DFT results

Compound, Symmetry, Functional, Hole effective mass (harmonic mean over directions) [mₑ]
Pb2ZrTiO6, P4/mmm, DFT-PBEsol, 0.432